First-principles data

- a free-standing (001) film of 6 cation layers cut from antipolar orthorhombic (Pbca) HfO2, indexed on a 10.0 × 5.2 × 5.0 Å cell, at -1.5% biaxial strain, bare: r²SCAN+rVV10 (remark: the same calculation in HSE06 missed its lab check; the k-mesh can miss a band edge) ionization energy from the bulk VBM averaged over both surfaces 7.79 eV
- polar o-phase (Pca21) ZrO2 (100) film with 6 layers of metal ions and vacuum on both sides, polar axis c, with 1 × (O replaced by NH) on each face per 26 Å² cell: one-shot HSE06 on r²SCAN+rVV10 orbitals and geometries (remark: this method missed its lab check; sensitive to the arrangement of H; the k-mesh can miss a band edge) ionization energy from the bulk VBM averaged over both surfaces 7.51 eV
- polar o-phase (Pca21) Hf0.5Zr0.5O2 (111) film with 5 layers of metal ions and vacuum on both sides, polar axis c, Hf and Zr in alternate planes, with 2 × (O replaced by NH) on each face per 45 Å² cell: one-shot HSE06 on r²SCAN+rVV10 orbitals and geometries (remark: not checked against measurements; sensitive to the arrangement of H; the k-mesh can miss a band edge) ionization potential E_vac − E_VBM at the positively polarized surface 5.36 eV, ionization potential (IP) of the negative polar face 6.84 eV, electron affinity (positive polarization face) 1.15 eV, electron affinity of the negative polar surface 2.63 eV, computed energy band gap (counting any surface states) 4.21 eV